{"compound": "molecule of N2 occupying an interstice of a low-density amorphous InGaZnO4 network (mass density 5.24 g/cm³)", "system": "vs. gas-phase N2, Fermi level set to the CB edge", "method": "r²SCAN", "remark": "a learned potential made the glass; not checked against measurements; without dispersion", "standard deviation over sites beside voids of the formation energy (charge 0) [eV]": 0.11}
{"compound": "an interstitial O2 molecule in amorphous In-Ga-Zn oxide (In:Ga:Zn = 4:2:3)", "system": "Fermi level at the conduction band minimum, against O2 gas", "method": "HISS", "remark": "a learned potential made the glass; not checked against measurements, and a related check on crystals missed; without dispersion", "standard deviation over sites beside voids of the formation energy (charge -1) [eV]": 0.50, "standard deviation over sites beside voids of the formation energy (charge -2) [eV]": 0.73, "standard deviation over sites beside voids of the formation energy (charge 0) [eV]": 0.39}
{"compound": "molecular H2 trapped interstitially in an amorphous In/Ga/Zn oxide, In:Ga:Zn = 3:2:1", "system": "vs. gas-phase H2, Fermi level set to the CB edge", "method": "HISS", "remark": "a learned potential made the glass; not checked against measurements", "standard deviation over sites beside voids of the formation energy (charge 0, where H2 stays whole) [eV]": 0.12}
{"compound": "one added water molecule (whole or as two hydroxyls) in amorphous In-Zn oxide (In:Zn = 1:3)", "system": "Fermi level at the conduction band minimum, against water vapour", "method": "r²SCAN", "remark": "a learned potential made the glass; not checked against measurements, and a related check on crystals missed; without dispersion; the sites that gave a value needn't be typical", "standard deviation over sites beside voids of the formation energy (charge 0, as a whole molecule) [eV]": 0.30}